Formula  Symmetry  System  Method  Remark  Surface energy [J/m2]
Al₃ZnRu₂  P4/mmm  (101)-oriented surface, 11.7 Å thick  DFT (PBEsol)  -  2.50
SnPd₂P  Pnma  (001)-oriented surface, 13.6 Å thick  hybrid DFT (HSE06)  doubtful: it includes the strain energy of another functional's geometry  1.30
Al₄CuCo₃  P2/m  (110)-oriented surface, 9.2 Å thick  DFT (r2SCAN)  -  1.99
Co₉WTa₂  P3̄m1  (0001)-oriented surface, 18.6 Å thick  PET-OMat-S (machine-learned potential)  -  2.40
SnSc₂O₂  I4/mmm  (100)-oriented surface, 3.6 Å thick  DFT (r2SCAN)  -  0.94
In₃Zr₃Sc  P6₃/m  (0001)-oriented surface, 12.2 Å thick  PET-MAD-S 1.6 (machine-learned potential)  -  1.21
AgZrSc₄  P4/mmm  (101)-oriented surface, 9.3 Å thick  DFT (PBEsol)  -  1.50
Ba2PdO3  Immm  (001) surface, 19.8 Å film  LDA (VWN)  doubtful: it includes the strain energy of another functional's geometry  0.63
Ir₄Ru  R3̄m  (101̄1)-oriented surface, 4.7 Å thick  DFT-LDA  doubtful: it includes the strain energy of another functional's geometry  3.72
ordered Cd₀.₈Zn₀.₂S₀.₂Te₀.₈  R3m  (112̄0)-oriented surface, 4.4 Å thick  hybrid DFT (HSE06)  -  0.18
NiScC₂  P4/nmm  (100)-oriented surface, 8.3 Å thick  r2SCAN+rVV10  -  2.47
CuAg₄  Pmmm  (110)-oriented surface, 4.5 Å thick  EAM (force field)  -  0.89